| Formula | Symmetry | System | Functional | Result |
|---|---|---|---|---|
| SnHgSeTe | Pmm2 | uniaxial strain ∥ [001]: -1% | MACE-MPA-0 (machine-learned potential) | strain energy 0.142 meV/atom; uniaxial stress σ (positive in tension) -0.148 GPa |
| LaRu2P2 | I4/mmm | biaxial ε∥ = -1.2%, (110) plane | CHGNet 0.3.0 (machine-learned potential) | strain energy 1.981 meV/atom; mean in-plane normal stress in the tension-positive convention -1.609 GPa |
| NaBiS2 | I4_1/amd | biaxial ε∥ = +1%, (001) plane | PET-OMat-S (machine-learned potential) | strain energy 2.074 meV/atom; mean in-plane normal stress in the tension-positive convention 1.340 GPa |
| LiV2O4 | Fd-3m | +1.5% biaxial strain in the (001) plane, other dimensions held | CHGNet 0.3.0 (machine-learned potential) | strain energy 1.488 meV/atom; mean in-plane normal stress in the tension-positive convention 1.549 GPa |
| α-CsSO2F | Pnma | -3% biaxial strain in the (001) plane, other dimensions held | PET-OMat-S (machine-learned potential) | strain energy 3.995 meV/atom; mean in-plane normal stress in the tension-positive convention -0.938 GPa |
| Hf2TiN3 | P-3m1 | (0001) plane strained biaxially by -4.5%, remaining dimensions unchanged | CHGNet 0.3.0 (machine-learned potential) | strain energy 71.07 meV/atom; mean in-plane normal stress in the tension-positive convention -25.22 GPa |
| K2TaNbO6 | P4/mmm | biaxial ε∥ = +1%, (110) plane | PBE | strain energy 2.940 meV/atom; mean in-plane normal stress in the tension-positive convention 3.543 GPa |
| GeAsSe | - | sheet, +1% uniaxial strain in its plane, at right angles to a shortest lattice vector | PBE | strain energy 0.282 meV/atom; 2D uniaxial stress σ (positive in tension) 0.247 N/m |